Q: What does HSE06 give for Co2ZrY (P4/mmm)?
A: The density of states within about 0.4 eV of the Fermi level is 0.446 states/eV per atom, the spin polarisation near the Fermi level is 22.21 % and the largest spin moment on one atom is 1.613 μB.

Q: What does HSE06 give for Sn4Ru4Sr3 (I-42m)?
A: The density of states within about 0.4 eV of the Fermi level is 0.510 states/eV per atom.

Task: estimate the LDA result for a neutral In-on-Bi antisite in Ti5InBi2 (C2/c) (32-atom cell).
Answer: density of states within about 0.4 eV of the Fermi level 1.109 states/eV per atom

Q: What does r²SCAN+rVV10 give for Ag incorporated on the Ni sublattice in NiIr4 (R-3m) (site fraction 1/7)?
A: The density of states within about 0.4 eV of the Fermi level is 1.035 states/eV per atom.

Q: What does HSE06 give for BiSc2S (C2/m)?
A: The density of states within about 0.4 eV of the Fermi level is 0.390 states/eV per atom.

Task: estimate the LDA result for Se incorporated on the P sublattice in filled skutterudite Fe4YP12 (Se doping level: 8.33%) (remark: doubtful: the average over energy may be far from the value at the Fermi level itself, and can even change the other way).
Answer: density of states within about 0.4 eV of the Fermi level 0.148 states/eV per atom

Task: estimate the r2SCAN result for Ge incorporated on the Sb sublattice (next to 3 Ag) in AuAgBa2Sb2 (P-6m2) (site fraction 1/8).
Answer: density of states within about 0.4 eV of the Fermi level 0.227 states/eV per atom

Q: What does vdW-DF-C09 give for a neutral Zr interstitial in NiZrSi (Imm2) (24 atoms per supercell)?
A: The density of states within about 0.4 eV of the Fermi level is 0.546 states/eV per atom.

Q: What does r²SCAN+SOC give for a neutral Mg interstitial in ZnMg11Ba (C2/m) (52 atoms per supercell)?
A: The density of states within about 0.4 eV of the Fermi level is 0.401 states/eV per atom.

Q: What does r2SCAN give for a neutral Au antisite on the Ge site (site 1 of 3) in Cu3AuCa2Ge4 (P-4m2) (30 atoms per supercell)?
A: The density of states within about 0.4 eV of the Fermi level is 0.370 states/eV per atom.

Q: What does PBEsol give for a neutral Ge vacancy in BaMg4Ge2Si (P4/mmm) (32-atom cell)?
A: The density of states within about 0.4 eV of the Fermi level is 0.210 states/eV per atom.

Q: What does PBEsol+U give for CuRa2PoO6 (Fm-3m)?
A: The density of states within about 0.4 eV of the Fermi level is 0.485 states/eV per atom.

Q: What does PBEsol give for NiCoPt5Fe3 (Pm)?
A: The density of states within about 0.4 eV of the Fermi level is 0.947 states/eV per atom, the spin polarisation near the Fermi level is -37.91 %, the largest spin moment on one atom is 2.942 μB and the energy of mixing from Fe3Pt5Ni2 and Fe3Pt5Co2 in the P2/m structure is 1.527 meV/atom.

Q: What does r2SCAN give for ordered Sr0.25Ca0.75Cu (P3m1)?
A: The density of states within about 0.4 eV of the Fermi level is 0.579 states/eV per atom.

Task: estimate the vdW-DF-cx result for SnHf2MoS8 (C2/m).
Answer: density of states within about 0.4 eV of the Fermi level 0.394 states/eV per atom

Q: What does LDA give for Cd incorporated on the Ga sublattice (site 3 of 4) in Ga8Ni4Ca (C2/m) (site fraction 1/16)?
A: The density of states within about 0.4 eV of the Fermi level is 0.395 states/eV per atom.

Q: What does BEEF-vdW give for a neutral Fe vacancy in FeNiAs (P31m) (27-atom cell) (remark: not the ground state)?
A: The density of states within about 0.4 eV of the Fermi level is 0.793 states/eV per atom, the spin polarisation near the Fermi level is -33.35 %, the net spin moment of the cell is 18.88 μB and the largest spin moment on one atom is 2.559 μB.

Q: What does HSEsol give for Sr incorporated on the La sublattice in Al4CuAg3La2 (C222) (site fraction 1/6)?
A: The density of states within about 0.4 eV of the Fermi level is 0.461 states/eV per atom.

Task: estimate the r²SCAN+SOC result for a neutral interstitial C atom in CuIr3 (C2/m) (36 atoms per supercell).
Answer: density of states within about 0.4 eV of the Fermi level 0.812 states/eV per atom

Q: What does BEEF-vdW give for Cr2ZrBa3O9 (P-3m1)?
A: The density of states within about 0.4 eV of the Fermi level is 0.360 states/eV per atom, the spin polarisation near the Fermi level is 99.89 % and the largest spin moment on one atom is 1.955 μB.

Q: What does r2SCAN give for SnPdTe4 (P21/c)?
A: The density of states within about 0.4 eV of the Fermi level is 0.517 states/eV per atom.

Q: What does r2SCAN give for a neutral O vacancy defect (next to 1 Fe and 2 Ir) in IrFeO4 (I41md) (24 atoms per supercell)?
A: The density of states within about 0.4 eV of the Fermi level is 0.393 states/eV per atom, the spin polarisation near the Fermi level is 8.19 %, the net spin moment of the cell is 0.242 μB and the largest spin moment on one atom is 3.545 μB.

Task: estimate the r2SCAN result for a neutral Nb vacancy defect in Al2NbTi5C4 (P3m1) (48 atoms per supercell).
Answer: density of states within about 0.4 eV of the Fermi level 0.335 states/eV per atom

Task: estimate the vdW-DF3-opt1 result for Ag2RhMg3 (P4/mmm).
Answer: density of states within about 0.4 eV of the Fermi level 0.315 states/eV per atom